Calculated properties

Cu1 Ge1 Ti2 (P4/mmm), under biaxial strain of +1% in the (001) plane by PET-OMat-S (machine-learned potential) => volume 15.0 Å³/atom
Mo3 Nb4 Ti1 (P4/mmm) by r2SCAN+SOC => density of states within about 0.2 eV of the Fermi level 0.984 states/eV per atom
Al2 As1 Ga2 Sb3 (Cm) by DFT (LDA) => volume 26.6 Å³/atom
Ca2 Nb1 O6 Sc1 (R-3), lattice fixed to that of Sr2ScNbO6 by HSE06+BSE => binding energy of the lowest direct exciton 0.872 eV, energy of the lowest bright exciton 4.154 eV, refractive index at 589 nm with excitons 2.208